First-principles data

Calculations on tetragonal Hf2GeSiO8 (space group I-4, tetragonal) with DFT (PBEsol) yield a calculated bandgap energy of 4.56 eV.
Calculations on orthorhombic ScNbSn4 (space group F222, orthorhombic) (+1% biaxial strain in the (010) plane) with DFT (PBEsol) yield a V/N of 21.5 Å^3/atom.
Calculations on cubic perovskite PbTiO3 (at 12 GPa) with DFT (PBE) yield a calculated bandgap energy of 1.56 eV.
Calculations on MnTe (space group Fm-3m) (spins alternating (111) planes) with PW91 (remark: doubtful: it includes the strain energy of another functional's geometry) yield a ΔE vs. FM start of -106.3 meV per Mn atom.